Simulation summary

According to RPBE//rev-vdW-DF2, the reaction CH2CHCCH2* + O* → CH2CHCCH* + OH* on Mo(110) (remark: a lower path, on which other bonds change too, may exist) has an activation barrier from the separately adsorbed reactants of 1.63 eV.
At the RPBE//rev-vdW-DF2 level, the Langmuir-Hinshelwood step hfac* + NH$_3$* → Hhfac* + NH$_2$* on Ir(211) (Hhfac: hexafluoroacetylacetone (enol), hfac: hexafluoroacetylacetonate) (remark: a lower minimum lies just before the saddle) shows an activation barrier from the separately adsorbed reactants of 1.21 eV.